* cobalt silver tin antimonide (CoAgSnSb) (Pmn2<sub>1</sub>, orthorhombic): DFT (PBE) density of electronic states g(E) within roughly 0.2 eV on either side of the Fermi level 0.600 states/eV per atom, spin polarization near the Fermi level -14.62 %, largest local spin magnetic moment μ<sub>spin</sub> 0.753 Bohr magnetons
* NiAs-type PdTe: DFT-LDA density of electronic states g(E) within roughly 0.2 eV on either side of the Fermi level 0.490 states/eV per atom, average band velocity magnitude at E<sub>F</sub> 5.995 10⁵ m/s
* CuSO<sub>4</sub> (F-43m, cubic): WC density of electronic states g(E) within roughly 0.2 eV on either side of the Fermi level 0.982 states/eV per atom, spin polarization near the Fermi level -97.36 %, largest local spin magnetic moment μ<sub>spin</sub> 0.542 Bohr magnetons; vs experiment: CuSO4 (Pnma): ordered moment 0.83 μB (for Cu, 4.2 K)
* chromium cobalt thallium selenide (CrCo<sub>3</sub>Tl<sub>2</sub>Se<sub>4</sub>) (P-4m2, tetragonal): DFT (r2SCAN) density of electronic states g(E) within roughly 0.2 eV on either side of the Fermi level 0.803 states/eV per atom, spin polarization near the Fermi level 18.28 %, largest local spin magnetic moment μ<sub>spin</sub> 3.008 Bohr magnetons
* LaNiSi2 (Cmcm): DFT (r2SCAN) density of electronic states g(E) within roughly 0.2 eV on either side of the Fermi level 0.408 states/eV per atom
* Sn<sub>2</sub>S<sub>3</sub>Se (P3m1, trigonal), P = 1.5 GPa: DFT-LDA (remark: doubtful) density of electronic states g(E) within roughly 0.2 eV on either side of the Fermi level 0.284 states/eV per atom
* Nb-Ta compound NbTa<sub>3</sub> (Cmmm, orthorhombic), same cell size and shape as NbW<sub>3</sub>: r2SCAN+SOC density of electronic states g(E) within roughly 0.2 eV on either side of the Fermi level 1.252 states/eV per atom, average band velocity magnitude at E<sub>F</sub> 4.983 10⁵ m/s
* K4PBr (R-3m), on the lattice of K4PCl: PW91 (remark: doubtful) density of electronic states g(E) within roughly 0.2 eV on either side of the Fermi level 0.097 states/eV per atom
* IrCoGeSi (P2<sub>1</sub>, monoclinic), under uniaxial strain of -1% in the [001] direction: DFT (PBEsol) (remark: doubtful: the average over energy may be far from the value at the Fermi level itself, and can even change the other way) density of electronic states g(E) within roughly 0.2 eV on either side of the Fermi level 0.307 states/eV per atom
* Na-Ag compound Na<sub>3</sub>Ag<sub>2</sub> (P4/mmm, tetragonal), P = 2 GPa: DFT (PBEsol) density of electronic states g(E) within roughly 0.2 eV on either side of the Fermi level 0.271 states/eV per atom
* zirconium titanium platinum silicide (ZrTi<sub>2</sub>PtSi<sub>4</sub>) (Pm, monoclinic): rSCAN density of electronic states g(E) within roughly 0.2 eV on either side of the Fermi level 0.539 states/eV per atom
* hafnium tungsten molybdenum nitride (HfW<sub>2</sub>MoN<sub>4</sub>) (P-3m1, trigonal), ε<sub>biax</sub> = +3% in the (10-10) plane: DFT (r2SCAN) density of electronic states g(E) within roughly 0.2 eV on either side of the Fermi level 0.354 states/eV per atom, strain energy per atom 39.91 meV per atom, mean in-plane stress (negative in compression) 19.79 GPa